Computed values

La0.5Y0.5ScO3/La0.5Y0.5Al0.75Lu0.25O3 on SrTiO3(001) was studied in a dielectric-dependent hybrid+SOC (remark: this method failed a lab check: barrier for electrons), where its conduction band offset E<sub>c</sub>(La<sub>0.5</sub>Y<sub>0.5</sub>Al<sub>0.75</sub>Lu<sub>0.25</sub>O<sub>3</sub>) − E<sub>c</sub>(La<sub>0.5</sub>Y<sub>0.5</sub>ScO<sub>3</sub>) equals 0.569 eV.
Within HSE06+SOC, the CdSSe (Se fraction 0.8125)–ZnTe heterointerface, pseudomorphic on ZnTe(001) is found to have a conduction band offset E<sub>c</sub>(ZnTe) − E<sub>c</sub>(CdS<sub>0.1875</sub>Se<sub>0.8125</sub>) of 1.359 eV, a valence band offset E<sub>v</sub>(CdS<sub>0.1875</sub>Se<sub>0.8125</sub>) − E<sub>v</sub>(ZnTe) of -0.844 eV, a calculated energy gap of CdS<sub>0.1875</sub>Se<sub>0.8125</sub> of 1.474 eV and a calculated energy gap of ZnTe of 1.989 eV.
Within HSE06+SOC, the GaAs<sub>0.375</sub>P<sub>0.1875</sub>Sb<sub>0.4375</sub>–InP heterointerface, pseudomorphic on InP(001) is found to have a conduction band offset E<sub>c</sub>(InP) − E<sub>c</sub>(GaAs<sub>0.375</sub>P<sub>0.1875</sub>Sb<sub>0.4375</sub>) of -0.178 eV, a valence band offset E<sub>v</sub>(GaAs<sub>0.375</sub>P<sub>0.1875</sub>Sb<sub>0.4375</sub>) − E<sub>v</sub>(InP) of 0.754 eV, a calculated energy gap of GaAs<sub>0.375</sub>P<sub>0.1875</sub>Sb<sub>0.4375</sub> of 0.807 eV and a calculated energy gap of InP of 1.384 eV.
Within HSE06+SOC, the MgSTe (Te fraction 0.5625)–ZnTe heterointerface, pseudomorphic on GaSb(001) is found to have a conduction band offset E<sub>c</sub>(ZnTe) − E<sub>c</sub>(MgS<sub>0.4375</sub>Te<sub>0.5625</sub>) of 0.020 eV, a valence band offset E<sub>v</sub>(MgS<sub>0.4375</sub>Te<sub>0.5625</sub>) − E<sub>v</sub>(ZnTe) of -0.955 eV, a calculated energy gap of MgS<sub>0.4375</sub>Te<sub>0.5625</sub> of 2.893 eV and a calculated energy gap of ZnTe of 1.959 eV.
Within HSE06+SOC, the In<sub>0.1875</sub>Al<sub>0.1875</sub>Ga<sub>0.625</sub>Sb–InGaSb (In fraction 0.1875) heterointerface, pseudomorphic on In<sub>0.1875</sub>Ga<sub>0.8125</sub>Sb(001) is found to have a conduction band offset E<sub>c</sub>(In<sub>0.1875</sub>Ga<sub>0.8125</sub>Sb) − E<sub>c</sub>(In<sub>0.1875</sub>Al<sub>0.1875</sub>Ga<sub>0.625</sub>Sb) of -0.205 eV, a valence band offset E<sub>v</sub>(In<sub>0.1875</sub>Al<sub>0.1875</sub>Ga<sub>0.625</sub>Sb) − E<sub>v</sub>(In<sub>0.1875</sub>Ga<sub>0.8125</sub>Sb) of -0.076 eV, a calculated energy gap of In<sub>0.1875</sub>Al<sub>0.1875</sub>Ga<sub>0.625</sub>Sb of 0.653 eV and a calculated energy gap of In<sub>0.1875</sub>Ga<sub>0.8125</sub>Sb of 0.372 eV.
the InAsP (P fraction 0.6875)–In<sub>0.8125</sub>Al<sub>0.1875</sub>As<sub>0.875</sub>P<sub>0.125</sub> heterointerface, pseudomorphic on InP(001) was studied in HSE06+SOC, where its conduction band offset E<sub>c</sub>(In<sub>0.8125</sub>Al<sub>0.1875</sub>As<sub>0.875</sub>P<sub>0.125</sub>) − E<sub>c</sub>(InAs<sub>0.3125</sub>P<sub>0.6875</sub>) equals -0.005 eV, its valence band offset E<sub>v</sub>(InAs<sub>0.3125</sub>P<sub>0.6875</sub>) − E<sub>v</sub>(In<sub>0.8125</sub>Al<sub>0.1875</sub>As<sub>0.875</sub>P<sub>0.125</sub>) equals -0.150 eV, its calculated energy gap of InAs<sub>0.3125</sub>P<sub>0.6875</sub> equals 1.020 eV and its calculated energy gap of In<sub>0.8125</sub>Al<sub>0.1875</sub>As<sub>0.875</sub>P<sub>0.125</sub> equals 0.865 eV.
the AlAsSb (Sb fraction 0.5)–GaAsSb (Sb fraction 0.5) heterointerface, pseudomorphic on GaP<sub>0.125</sub>Sb<sub>0.875</sub>(001) was studied in HSE06+SOC, where its conduction band offset E<sub>c</sub>(GaAs<sub>0.5</sub>Sb<sub>0.5</sub>) − E<sub>c</sub>(AlAs<sub>0.5</sub>Sb<sub>0.5</sub>) equals -0.498 eV, its valence band offset E<sub>v</sub>(AlAs<sub>0.5</sub>Sb<sub>0.5</sub>) − E<sub>v</sub>(GaAs<sub>0.5</sub>Sb<sub>0.5</sub>) equals -0.494 eV, its calculated energy gap of AlAs<sub>0.5</sub>Sb<sub>0.5</sub> equals 1.437 eV and its calculated energy gap of GaAs<sub>0.5</sub>Sb<sub>0.5</sub> equals 0.445 eV.
the AlP–AlGaAs (Al fraction 0.3125) heterointerface, pseudomorphic on AlP(001) was studied in HSE06+SOC, where its conduction band offset E<sub>c</sub>(Al<sub>0.3125</sub>Ga<sub>0.6875</sub>As) − E<sub>c</sub>(AlP) equals 0.508 eV, its valence band offset E<sub>v</sub>(AlP) − E<sub>v</sub>(Al<sub>0.3125</sub>Ga<sub>0.6875</sub>As) equals -1.140 eV, its calculated energy gap of AlP equals 2.250 eV and its calculated energy gap of Al<sub>0.3125</sub>Ga<sub>0.6875</sub>As equals 1.618 eV.
Within HSE06+SOC, In0.0625Al0.9375As0.25Sb0.75/ZnS0.125Te0.875 on ZnS0.125Te0.875(110) (remark: this method failed a lab check: barrier for electrons) is found to have a conduction band offset E<sub>c</sub>(ZnS<sub>0.125</sub>Te<sub>0.875</sub>) − E<sub>c</sub>(In<sub>0.0625</sub>Al<sub>0.9375</sub>As<sub>0.25</sub>Sb<sub>0.75</sub>) of 0.140 eV.
Within HSE06+SOC, GaAs0.1875P0.8125/ZnS0.375Se0.625 on ZnS0.9375Te0.0625(110) (remark: this method failed a lab check: barrier for electrons) is found to have a conduction band offset E<sub>c</sub>(ZnS<sub>0.375</sub>Se<sub>0.625</sub>) − E<sub>c</sub>(GaAs<sub>0.1875</sub>P<sub>0.8125</sub>) of 0.019 eV.
the In<sub>0.125</sub>Ga<sub>0.875</sub>As<sub>0.9375</sub>Sb<sub>0.0625</sub>–GaAs heterointerface, pseudomorphic on GaAs(110) was studied in HSE06+SOC, where its conduction band offset E<sub>c</sub>(GaAs) − E<sub>c</sub>(In<sub>0.125</sub>Ga<sub>0.875</sub>As<sub>0.9375</sub>Sb<sub>0.0625</sub>) equals 0.117 eV, its valence band offset E<sub>v</sub>(In<sub>0.125</sub>Ga<sub>0.875</sub>As<sub>0.9375</sub>Sb<sub>0.0625</sub>) − E<sub>v</sub>(GaAs) equals 0.191 eV, its calculated energy gap of In<sub>0.125</sub>Ga<sub>0.875</sub>As<sub>0.9375</sub>Sb<sub>0.0625</sub> equals 0.997 eV and its calculated energy gap of GaAs equals 1.304 eV.
the GaAs–Si<sub>0.0625</sub>Ge<sub>0.8125</sub>Sn<sub>0.125</sub> heterointerface, pseudomorphic on Ge(110) was studied in HSE06+SOC (remark: this method failed a lab check: barrier for electrons), where its conduction band offset E<sub>c</sub>(Si<sub>0.0625</sub>Ge<sub>0.8125</sub>Sn<sub>0.125</sub>) − E<sub>c</sub>(GaAs) equals -0.135 eV.
Within HSE06+SOC, the Hg<sub>0.625</sub>Cd<sub>0.1875</sub>Mg<sub>0.1875</sub>Se–ZnTe heterointerface, pseudomorphic on ZnTe(001) is found to have a conduction band offset E<sub>c</sub>(ZnTe) − E<sub>c</sub>(Hg<sub>0.625</sub>Cd<sub>0.1875</sub>Mg<sub>0.1875</sub>Se) of 1.840 eV, a valence band offset E<sub>v</sub>(Hg<sub>0.625</sub>Cd<sub>0.1875</sub>Mg<sub>0.1875</sub>Se) − E<sub>v</sub>(ZnTe) of -0.510 eV, a calculated energy gap of Hg<sub>0.625</sub>Cd<sub>0.1875</sub>Mg<sub>0.1875</sub>Se of 0.659 eV and a calculated energy gap of ZnTe of 1.989 eV.
the AlGaSb (Al fraction 0.375)–AlGaSb (Al fraction 0.0625) heterointerface, pseudomorphic on InAs(001) was studied in HSE06+SOC, where its conduction band offset E<sub>c</sub>(Al<sub>0.0625</sub>Ga<sub>0.9375</sub>Sb) − E<sub>c</sub>(Al<sub>0.375</sub>Ga<sub>0.625</sub>Sb) equals -0.277 eV, its valence band offset E<sub>v</sub>(Al<sub>0.375</sub>Ga<sub>0.625</sub>Sb) − E<sub>v</sub>(Al<sub>0.0625</sub>Ga<sub>0.9375</sub>Sb) equals -0.135 eV, its calculated energy gap of Al<sub>0.375</sub>Ga<sub>0.625</sub>Sb equals 1.064 eV and its calculated energy gap of Al<sub>0.0625</sub>Ga<sub>0.9375</sub>Sb equals 0.652 eV.
the AlGaN (Al fraction 0.9375)–AlGaN (Al fraction 0.3125) heterointerface, pseudomorphic on AlN(0001) was studied in HSE06+SOC, where its conduction band offset E<sub>c</sub>(Al<sub>0.3125</sub>Ga<sub>0.6875</sub>N) − E<sub>c</sub>(Al<sub>0.9375</sub>Ga<sub>0.0625</sub>N) equals -0.909 eV, its calculated energy gap of Al<sub>0.9375</sub>Ga<sub>0.0625</sub>N equals 5.474 eV and its calculated energy gap of Al<sub>0.3125</sub>Ga<sub>0.6875</sub>N equals 3.965 eV.
the AlAsP (P fraction 0.0625)–Ge heterointerface, pseudomorphic on GaAs(110) was studied in HSE06+SOC (remark: this method failed a lab check: barrier for electrons), where its conduction band offset E<sub>c</sub>(Ge) − E<sub>c</sub>(AlAs<sub>0.9375</sub>P<sub>0.0625</sub>) equals 0.019 eV.